We ran r2SCAN on r2SCAN+rVV10 geometries on a surface Si atom (bonded to 3 N, and to Cl of the adsorbate; 0.3 Å above the adsorbate-free surface's top heavy atom) beside intact adsorbed SiMe3Cl on beta-Si3N4 (10-10) (clean surface) (coverage 0.76 per nm²) (remark: at best metastable, as a reacted form is lower) and found that its ground-state partial charge on Si from Bader analysis is 3.04 e and its net Bader charge of the core-ionized silicon atom, core-hole charge included is 2.89 e.